Compound; Case; Functional; Remark; Result
tetragonal SrTiO₃; Au_Ti defect, charge -1, atom: Au with 6 O at 1.99 to 2.34 Å, part of the defect; r2SCAN ΔSCF; "such values missed their lab check, which had only other elements; the frozen core may make Au's shifts too large"; "Au 4f binding energy minus that of gold substituting for titanium in charge state -3 1.82 eV; initial-state contribution to the Au 4f core-level shift relative to substitutional Au on the Ti site in charge state -3 2.36 eV; Au 4f XPS shift due to final-state effects (referenced to gold substituting for titanium in the -3 charge state) -0.54 eV"
4H-SiC; Auᵢ defect, 4H polytype, charge -1, on the Si site with 4 C at 1.88 to 1.89 Å, atom: Au with 4 C at 2.05 to 2.49 Å and 1 Si at 2.27 Å, part of the defect; r2SCAN ΔSCF; "such values missed their lab check, which had only other elements; the frozen core may make Au's shifts too large"; "Au 4f binding energy minus that of gold substituting for silicon in charge state -3 2.15 eV; initial-state contribution to the Au 4f core-level shift relative to substitutional Au on the Si site in charge state -3 1.89 eV; Au 4f XPS shift due to final-state effects (referenced to gold substituting for silicon in the -3 charge state) 0.26 eV"